With HISS, we obtain for TiSnS2Se2 (Pm) (under 2 GPa pressure) (remark: doubtful) a calculated direct gap Eg,dir of 1.176 eV.

Calculations on FePbF6 (R-3) with DFT-PBEsol yield a softest optical mode frequency at q = 0 (negative if unstable) of 21.62 cm⁻¹.